Simulation summary

aluminum molybdenum bromide AlMoBr8 (No. 63)
functional: r2SCAN+U+rVV10
volumetric mass density: 4.13 g/cm3